Task: estimate the r2SCAN result for GaAl5 in P-3m1.
Answer: heat of formation 0.03 eV/atom

Q: What does r2SCAN+SOC give for YPt2Pd3 in R-3m (remark: doubtful: it includes the strain energy of another functional's geometry)?
A: The heat of formation is -0.61 eV/atom.

Q: What does SevenNet-0 (machine-learned potential) give for YWN3 in C2/m (remark: doubtful: it relaxed to a cell whose proportions differ from the given one's by over 8%)?
A: The heat of formation is -1.06 eV/atom.

Q: What does r2SCAN give for Hf3CoGe2 in Pnma?
A: The heat of formation is -0.64 eV/atom.

Task: estimate the HSE06 result for Ca4SnP in P4/mmm (remark: doubtful: it includes the strain energy of another functional's geometry).
Answer: heat of formation -0.79 eV/atom

Q: What does r2SCAN+rVV10 give for MnP-type RhAs (remark: doubtful: it includes the strain energy of another functional's geometry)?
A: The heat of formation is -0.53 eV/atom.

Q: What does PBEsol give for SnGe3S2Se2 in R3m?
A: The heat of formation is -0.30 eV/atom.

Q: What does r2SCAN give for Fe13In3 in Amm2?
A: The heat of formation is 0.10 eV/atom.

Q: What does rVV10 give for Hf5Se6Te4 in Cm?
A: The heat of formation is -1.06 eV/atom.

Task: estimate the r2SCAN+D3(BJ)-ATM result for Ag2Cu4BiAsSe8 in Amm2.
Answer: heat of formation -0.15 eV/atom

Q: What does LDA give for ZnCu2Al2Te6 in P1 (remark: doubtful: it includes the strain energy of another functional's geometry)?
A: The heat of formation is -0.12 eV/atom.

Task: estimate the r2SCAN result for LaCuS2 in Pnma.
Answer: heat of formation -1.65 eV/atom

Task: estimate the HSE06 result for Ta2Ru5Co in P4/mmm.
Answer: heat of formation -0.16 eV/atom

Task: estimate the vdW-DF3-opt2 result for BaSr3Pd in Cmc21 (remark: doubtful: it includes the strain energy of another functional's geometry).
Answer: heat of formation -0.30 eV/atom

Task: estimate the LDA result for Sr3SiO5 in P4/ncc (remark: doubtful: it includes the strain energy of another functional's geometry).
Answer: heat of formation -3.34 eV/atom

Task: estimate the r2SCAN+rVV10 result for W2Te3Se3 in P-1.
Answer: heat of formation -0.10 eV/atom